Computed values

the gas-phase protolysis SiBr4 + (CH3)2NNH2 → SiBr3NHN(CH3)2 + HBr by PBE0-D3(BJ)//ωB97X-D3(BJ) (remark: the same calculation in ωB97M-V missed its lab check on activation energies; part of the path wasn't followed, so the barrier may be higher) -> activation enthalpy at 298 K (from separated reactants, singlet path) 44.1 kJ/mol
zinc-blende GaAs [F-43m, #216], As-S pair (As<sub>Ga</sub>–S<sub>As</sub>), charge +1, C3v symmetry, local vibrational mode: the only one, 2-fold degenerate by HSE06 at r2SCAN's lattice -> harmonic wavenumber (64-site cell, one k-point) 318 cm-1
the aqueous cleavage of the Si-Ge bond of SiH2-Ge on an edge of a ten-atom cage cut from silicon and capped with H, as on a (100) face, with Si elsewhere (a cluster model of SiGe) by HF, 3 further explicit waters, etchant at 1 mol/L, associative path by r2SCAN-D4/SMD//B3LYP-D4 (remark: this method missed its lab check; rough, as its top isn't a saddle; ωB97M-V's barriers for Ge and SiGe are far above those from measured etch rates) -> Gibbs energy barrier at 25 °C (largest rise from the reactants or any minimum reached first) 95.4 kJ/mol, log10 of the Eyring rate per bond in s⁻¹ (25 °C, 1 mol/L of etchant) -3.9
Si<sub>0.5</sub>Ge<sub>0.5</sub>(100)-(2×1):H (one H per dimer atom), etch step (*Ge)2(*SiH)Ge(OH) + H2O(g) + H2O(g) → (*Ge)(*SiH)Ge(OH)2 + *GeH + H2O(g) (H2O breaking the Ge-Ge back bond, with a second H2O as the proton's relay), 1.22 nm² cell by HSE06-D3(BJ)//r2SCAN+rVV10 with a ωB97M-V cluster correction (remark: not checked against measurements; one random arrangement of the alloy) -> co-adsorption energy of both molecules before reaction (negative if bound) -0.93 eV, reaction energy (from the separated reactants to the separated products) 0.38 eV, reaction energy (from the separated reactants to the adsorbed products, before desorption) -0.09 eV, desorption energy of the gaseous product 0.47 eV
first transition state (TS1) for HF<sub>2</sub>⁻ attack on SiF<sub>3</sub>-NHSi(CH<sub>3</sub>)<sub>3</sub> (a cluster representing SiCN) leading to Si–N bond rupture in water, 3 further explicit waters, etchant at 1 mol/L, associative path; at this point: Si-F forms and H transfer by B3LYP-D4/C-PCM -> Si-N distance (bond to the leaving group) 1.680 Å, magnitude of the imaginary frequency 153 cm-1, Si-F distance (forming bond) 2.330 Å, angle between the forming bond and the bond to the leaving group 82 degrees
beta-Ga<sub>2</sub>O<sub>3</sub> [C2/m, #12], Mg-Zn pair (Mg<sub>Ga</sub>–Zn<sub>Ga</sub>), charge -1, spin 1/2, on the Ga site with 4 O at a mean 1.84 Å and the Ga site with 6 O at a mean 2.00 Å, about C1 symmetry, nucleus: Ga with 6 O at 1.94 to 2.10 Å, 3.4 Å from the atom with the most spin by PBEsol on HSE06 geometries (remark: the isotropic part lacks core polarization) -> isotropic ⁶⁹Ga hyperfine coupling a -14.7 MHz, axial ⁶⁹Ga hyperfine coupling b (A∥ = a + 2b) 0.33 MHz
surface reaction N<sub>2</sub>O_ads → NO_ads + N_ads on Ru(0001) with 2.9 × 10¹⁴ cm⁻² of preadsorbed PF<sub>3</sub>, 1.02 nm² cell by harmonic transition-state theory on optB88-vdW//rev-vdW-DF2 (remark: the same calculation in rev-vdW-DF2 missed its lab check on clean surfaces' barriers) -> log10 of the forward rate constant in s⁻¹ (200 °C) 12.1, log10 of the forward rate constant in s⁻¹ (300 °C) 12.2, log10 of the forward rate constant in s⁻¹ (400 °C) 12.3, log10 of the backward rate constant in s⁻¹ (300 °C, per site at unit coverages) -6.5, log10 of the reaction probability per collision from the gas (300 °C, if the layer doesn't block it) 0.0
Pca2_1 Hf<sub>0.5</sub>Zr<sub>0.5</sub>O<sub>2</sub>:(Gd,Si) with 6.25% Gd and 3.12% Si on the cation sublattice and 1.56% charge-compensating V_O on the O sublattice, stress-free, one quasi-random Zr15Hf14Gd2SiO63 cell, single domain, axis 1 the long one and 3 along the polarization as counted from fluorite by r2SCAN+rVV10 (remark: not checked against measurements) -> elastic constant C44 73 GPa, elastic constant C55 69 GPa, elastic constant C66 108 GPa
reaction Mo(CH2CHCH2)Cp(CO)2* → MoCp(CO)2* + CH2CHCH2* on Mo(110) precovered with 9.1 NH per nm², 1.75 nm² cell by harmonic transition-state theory on RPBE//rev-vdW-DF2 (remark: the layer has a lower arrangement that the search missed; the layer rearranges into a higher form than its reference, and a lower one may exist; the barrier may be far too high, as the top wasn't joined to the reactant; no saddle, as the path falls straight to the products; may be too fast, as any rise to the separated fragments isn't counted; the reactant is unbound in this method, so this means little) -> log10 of the forward rate constant in s⁻¹ (200 °C) 8.7, log10 of the forward rate constant in s⁻¹ (300 °C) 9.4, log10 of the forward rate constant in s⁻¹ (400 °C) 10.0
SiC [P6<sub>3</sub>mc, #186], 6H polytype, in tension along [2-1-10], other stresses relaxed by RPBE -> true tensile stress (at 1% tensile strain) 4.38 GPa, true tensile stress (at 2.5% tensile strain) 10.5 GPa, true tensile stress (at 5% tensile strain) 19.7 GPa, true tensile stress (at 7.5% tensile strain) 27.5 GPa, true tensile stress (at 10% tensile strain) 34.0 GPa, true tensile stress (at 12.5% tensile strain) 39.5 GPa
Al<sub>3</sub>Sc [Pm-3m, #221], L12 structure, in biaxial tension in (100), equal strains in the plane, free along its normal by DFT (r2SCAN) (remark: past the first instability in r2SCAN) -> lowest phonon frequency (over a small supercell's wavevectors without the translations, negative if imaginary, at 10% biaxial strain) 0.76 THz
aqueous Ge-O scission with the HF/H<sub>3</sub>O⁺ pair as the etchant (Ge(OGeH<sub>3</sub>)<sub>2</sub>(OH)-OGeH<sub>3</sub> cluster for GeO<sub>2</sub>), 3 further explicit waters, etchant at 1 mol/L, its parts already together, associative path by ωB97M-V/SMD//B3LYP-D4 (remark: this method missed its lab check) -> gas-phase electronic part of the Gibbs energy barrier at 25 °C -148.4 kJ/mol, continuum solvation part of the Gibbs energy barrier at 25 °C 109.9 kJ/mol, zero-point part of the Gibbs energy barrier at 25 °C 10.5 kJ/mol, thermal enthalpy part of the Gibbs energy barrier at 25 °C -0.8 kJ/mol, entropic (-TΔS) part of the Gibbs energy barrier at 25 °C 58.7 kJ/mol